crystal  case  functional  remark  overall barrier to travel 10 Å from the most stable position [eV]
additional vanadium atom in the amorphous Si3N4 matrix  defect charge 0, ensemble average over cells  r²SCAN  not checked against measurements; a learned potential made the glass; the guest binds to a flaw of the glass in some cells; a lower path may be missing  3.60
additional magnesium atom in the amorphous La2O3 matrix  defect charge +2, ensemble average over cells  r2SCAN+rVV10 on r2SCAN geometries  not checked against measurements; a learned potential made the glass; may be too low, as a lower state was found; a lower path may be missing  3.09
additional nickel atom in the amorphous Y2Si2O7 matrix  defect charge +1, ensemble average over cells  r2SCAN+rVV10 on r2SCAN geometries  not checked against measurements; a learned potential made the glass  1.57
an extra Ni atom in amorphous SnO2  charge +3, mean over cells  HSE06 on r2SCAN geometries  not checked against measurements; a learned potential made the glass; a saddle is unconfirmed; a lower path may be missing  3.09
additional tin atom in the amorphous HfO2 matrix  defect charge +2, ensemble average over cells  r²SCAN  not checked against measurements; a learned potential made the glass; a lower path may be missing; the glass settles at the lowest site, which raises the barrier  4.10
additional manganese atom in the amorphous Al2O3 matrix  defect charge 0, ensemble average over cells  r2SCAN+rVV10 on r2SCAN geometries  not checked against measurements; a learned potential made the glass; charge or spin leaves the guest in some cells; an electronic state is unsure; a lower path may be missing  2.52
additional rhodium atom in the amorphous Nb2O5 matrix  defect charge +3, ensemble average over cells  HSE06 on r2SCAN geometries  not checked against measurements; a learned potential made the glass  2.78
an extra Rh atom in amorphous As2Se3  charge +1, mean over cells  r2SCAN+rVV10 on r2SCAN geometries  the same calculation in r2SCAN missed its lab check; a learned potential made the glass; the guest binds to a flaw of the glass in some cells; a lower path may be missing  1.70
additional calcium atom in the amorphous La2O3 matrix  defect charge +2, ensemble average over cells  r²SCAN  not checked against measurements; a learned potential made the glass; a lower path may be missing  4.51
additional iridium atom in the amorphous SrTiO3 matrix  defect charge +1, ensemble average over cells  r²SCAN  not checked against measurements; a learned potential made the glass  3.16
an extra Sn atom in amorphous In2O3  charge +4, mean over cells  r²SCAN  not checked against measurements; a learned potential made the glass; a lower path may be missing  3.56